alpha-cristobalite SiO2 (101) surface bearing 4.9 F per square nanometre, etch step (*O)2SiF2 + F(g) → (*O)SiF3 + *O• (F• breaking the Si-O back bond, from the Si side; once the site has reacted with 1 HF), simulation cell with a 1.63 nm² cross-section parallel to the surface by r²SCAN+rVV10 (remark: a structure isn't fully relaxed) => ZPE(TS) − ZPE(separated reactants) 0.01 eV
amorphous ternary oxide containing indium and gallium in a mole ratio of 3 to 1, In atom (bonded to 6 O; to 7 O without the defect; 2.64 Å from the defect) at interstitial H (charge -1; as a hydroxyl; nearest metals In at 2.5 Å, In at 2.6 Å, In at 2.8 Å, In at 3.0 Å and In at 3.3 Å) by r2SCAN (remark: such values missed their lab check, which had only other elements; a learned potential made the glass; it may ionize in a larger cell; metals trap two of the electrons, and in HSE06 such forms are almost never as stable as charge +1) => ¹¹⁵In nuclear quadrupole coupling constant (C_Q) 82 MHz, quadrupolar asymmetry 0.46
shorted metal-ferroelectric-metal structure of Pca2_1 Hf0.5Zr0.5O2(001) with Ti-terminated TiN(111) as top and bottom electrodes, t = 8 cation layers, ordered alloy, B1 TiN strain-matched to the film, abrupt monodomain model, P = 0 for cubic fluorite, 1/2 excess H per outermost cation at the top interface, P pointing from top to bottom by PBEsol on r²SCAN+rVV10 geometries (remark: not checked against measurements; the film became distorted at an interface) => out-of-plane internal field E_int in the film (positive if parallel to the polarization) -3.0 MV/cm
H-covered Ru(0001) (θ = 1 ML, fcc sites), C atom (in a molecule with no bond to the surface; bonded to H and 2 C; one of 4 alike) of intact adsorbed benzotriazole, adsorbed at a surface density of 0.99 × 10¹⁴ per cm² by PBEsol ΔSCF on r²SCAN+rVV10 geometries (remark: its lab check passed, but had no case like this; a charge-transfer final state, so the main line may lie higher) => binding energy of the C 1s photoemission line (zero at the Fermi level, calibrated using one measured line) 284.23 eV